Calculations on orthorhombic Rb2GeClI3 (space group Immm, No. 71) with PBEsol yield a polycrystalline shear wave velocity of 1.285 km/s and a θD from elastic constants of 126.3 K. Calculations on Co8Sn (space group I4/mmm) with PBEsol yield a polycrystalline shear wave velocity of 3.099 km/s and a θD from elastic constants of 459.5 K. With PET-OMat-S (machine-learned potential), we obtain for hexagonal Zr6TeSe5 (space group P-62m, No. 189) a polycrystalline shear wave velocity of 3.232 km/s and a θD from elastic constants of 388.4 K. With SevenNet-0 (machine-learned potential), we obtain for triclinic Ca10N4Se3S (space group P1, No. 1) a polycrystalline shear wave velocity of 2.999 km/s and a θD from elastic constants of 355.3 K.